FeCuS in P4/nmm
functional: PBEsol+DMFT
largest persistent d-electron local moment in the paramagnet: 0.287 Bohr magnetons
instantaneous d-shell moment (maximum over sites): 1.776 Bohr magnetons
quasiparticle mass enhancement: 1.420

NiIr7 in Fm-3m
functional: PBEsol+DMFT
largest persistent d-electron local moment in the paramagnet: 0.331 Bohr magnetons
instantaneous d-shell moment (maximum over sites): 1.050 Bohr magnetons
quasiparticle mass enhancement: 1.192

AlCoCuNi in Pmmm
functional: PBEsol+DMFT
largest persistent d-electron local moment in the paramagnet: 0.478 Bohr magnetons
instantaneous d-shell moment (maximum over sites): 1.432 Bohr magnetons
quasiparticle mass enhancement: 1.733

ZrVAs2 in P6_3mc
functional: PBEsol+DMFT
remark: not the ground state
largest persistent d-electron local moment in the paramagnet: 2.122 Bohr magnetons
instantaneous d-shell moment (maximum over sites): 2.628 Bohr magnetons

spinel CdRh2O4
functional: PBEsol+DMFT
largest persistent d-electron local moment in the paramagnet: 0.000 Bohr magnetons
instantaneous d-shell moment (maximum over sites): 0.986 Bohr magnetons

Co4Al3Ge in P4/mmm
functional: PBEsol+DMFT
largest persistent d-electron local moment in the paramagnet: 0.276 Bohr magnetons
instantaneous d-shell moment (maximum over sites): 1.338 Bohr magnetons
quasiparticle mass enhancement: 1.510

CaAl2TiO6 in R3
functional: PBEsol+DMFT
largest persistent d-electron local moment in the paramagnet: 0.033 Bohr magnetons
instantaneous d-shell moment (maximum over sites): 1.152 Bohr magnetons

RhAlBr6 in C2
functional: PBEsol+DMFT
largest persistent d-electron local moment in the paramagnet: 0.000 Bohr magnetons
instantaneous d-shell moment (maximum over sites): 1.125 Bohr magnetons

Fe3Cu4Ga in P4/mmm, in the Fe3Co4Ga lattice
functional: PBEsol+DMFT
largest persistent d-electron local moment in the paramagnet: 2.256 Bohr magnetons
instantaneous d-shell moment (maximum over sites): 2.564 Bohr magnetons

CsRb2RhF6 in R-3
functional: PBEsol+DMFT
largest persistent d-electron local moment in the paramagnet: 0.000 Bohr magnetons
instantaneous d-shell moment (maximum over sites): 0.793 Bohr magnetons

Hf2NbGe in P4/mmm
functional: PBEsol+DMFT
largest persistent d-electron local moment in the paramagnet: 0.150 Bohr magnetons
instantaneous d-shell moment (maximum over sites): 1.719 Bohr magnetons
quasiparticle mass enhancement: 1.052

CsNaMnTe2 in I-4m2
functional: PBEsol+DMFT
largest persistent d-electron local moment in the paramagnet: 4.860 Bohr magnetons
instantaneous d-shell moment (maximum over sites): 4.875 Bohr magnetons

CoPd2In2 in P3m1
functional: PBEsol+DMFT
largest persistent d-electron local moment in the paramagnet: 0.996 Bohr magnetons
instantaneous d-shell moment (maximum over sites): 1.622 Bohr magnetons
quasiparticle mass enhancement: 2.394

RuPtGa2 in P4/mmm
functional: PBEsol+DMFT
largest persistent d-electron local moment in the paramagnet: 0.095 Bohr magnetons
instantaneous d-shell moment (maximum over sites): 1.440 Bohr magnetons
quasiparticle mass enhancement: 1.109

YNiZnSi2 in I-4m2
functional: PBEsol+DMFT
largest persistent d-electron local moment in the paramagnet: 0.014 Bohr magnetons
instantaneous d-shell moment (maximum over sites): 0.956 Bohr magnetons
quasiparticle mass enhancement: 1.080

Sc3Ni2Ga in P4/mmm
functional: PBEsol+DMFT
largest persistent d-electron local moment in the paramagnet: 0.068 Bohr magnetons
instantaneous d-shell moment (maximum over sites): 1.020 Bohr magnetons
quasiparticle mass enhancement: 1.148

HfTiGe2O8 in I-4, at p = 8 GPa
functional: PBEsol+DMFT
largest persistent d-electron local moment in the paramagnet: 0.047 Bohr magnetons
instantaneous d-shell moment (maximum over sites): 1.153 Bohr magnetons

Hf2CrMn3 in R-3m, +1.5% strain applied along the [1-100] axis
functional: PBEsol+DMFT
largest persistent d-electron local moment in the paramagnet: 1.267 Bohr magnetons
instantaneous d-shell moment (maximum over sites): 2.444 Bohr magnetons
quasiparticle mass enhancement: 2.326

Cu2STe in P-4m2, (100)-plane biaxial strain: +2.4%, cell clamped out of plane
functional: PBEsol+DMFT
largest persistent d-electron local moment in the paramagnet: 0.016 Bohr magnetons
instantaneous d-shell moment (maximum over sites): 0.421 Bohr magnetons
quasiparticle mass enhancement: 1.010

TaMoPt6 in P-6m2
functional: PBEsol+DMFT
largest persistent d-electron local moment in the paramagnet: 0.239 Bohr magnetons
instantaneous d-shell moment (maximum over sites): 1.804 Bohr magnetons
quasiparticle mass enhancement: 1.087

BaNiZnBr6 in P312
functional: PBEsol+DMFT
largest persistent d-electron local moment in the paramagnet: 1.881 Bohr magnetons
instantaneous d-shell moment (maximum over sites): 1.915 Bohr magnetons

CaVB4 in P6/mmm
functional: PBEsol+DMFT
largest persistent d-electron local moment in the paramagnet: 0.177 Bohr magnetons
instantaneous d-shell moment (maximum over sites): 1.772 Bohr magnetons
quasiparticle mass enhancement: 1.125

MgZrTiO5 in Cmc2_1, at p = 8 GPa
functional: PBEsol+DMFT
largest persistent d-electron local moment in the paramagnet: 0.035 Bohr magnetons
instantaneous d-shell moment (maximum over sites): 1.171 Bohr magnetons

ZrVSe4 in C2/m
functional: PBEsol+DMFT
largest persistent d-electron local moment in the paramagnet: 1.101 Bohr magnetons
instantaneous d-shell moment (maximum over sites): 2.023 Bohr magnetons
quasiparticle mass enhancement: 1.892

CrAlSe3 in Cmc21
functional: PBEsol+DMFT
largest persistent d-electron local moment in the paramagnet: 3.258 Bohr magnetons
instantaneous d-shell moment (maximum over sites): 3.453 Bohr magnetons

HfTiS6 in Pm
functional: PBEsol+DMFT
largest persistent d-electron local moment in the paramagnet: 0.038 Bohr magnetons
instantaneous d-shell moment (maximum over sites): 1.444 Bohr magnetons

Pt8NiPd in P4/m
functional: PBEsol+DMFT
largest persistent d-electron local moment in the paramagnet: 0.517 Bohr magnetons
instantaneous d-shell moment (maximum over sites): 1.056 Bohr magnetons
quasiparticle mass enhancement: 1.208

MgCdHgCuO4 in Cm
functional: PBEsol+DMFT
largest persistent d-electron local moment in the paramagnet: 0.867 Bohr magnetons
instantaneous d-shell moment (maximum over sites): 0.947 Bohr magnetons

TiNbC in R3m
functional: PBEsol+DMFT
largest persistent d-electron local moment in the paramagnet: 0.107 Bohr magnetons
instantaneous d-shell moment (maximum over sites): 1.705 Bohr magnetons
quasiparticle mass enhancement: 1.114

Y3Ru2In in P4/mmm
functional: PBEsol+DMFT
largest persistent d-electron local moment in the paramagnet: 0.030 Bohr magnetons
instantaneous d-shell moment (maximum over sites): 1.458 Bohr magnetons
quasiparticle mass enhancement: 1.079

FePtNi in I4mm, (110)-plane biaxial strain: +2.4%, cell clamped out of plane
functional: PBEsol+DMFT
largest persistent d-electron local moment in the paramagnet: 2.694 Bohr magnetons
instantaneous d-shell moment (maximum over sites): 2.882 Bohr magnetons

SrNiSiN in P4/nmm
functional: PBEsol+DMFT
largest persistent d-electron local moment in the paramagnet: 0.000 Bohr magnetons
instantaneous d-shell moment (maximum over sites): 0.707 Bohr magnetons
quasiparticle mass enhancement: 1.014